cubic SrTiO3 (Pm-3m) doped with La on 6.25% of the Sr sites (1.0×10²¹ cm⁻³), periodic charge-neutral doping, pristine r2SCAN lattice constants, SOC not included by r²SCAN (remark: not checked against measurements; forms that distort the whole host were lower) -> mean energy of the La f level in the conduction band (above the valence band edge) 4.93 eV, bottom of the La f level in the conduction band (above the valence band edge) 4.71 eV, top of the La f level in the conduction band (above the valence band edge) 5.04 eV, filling of the La f level in the conduction band 0.0 %, share on La of the La f level in the conduction band 77 %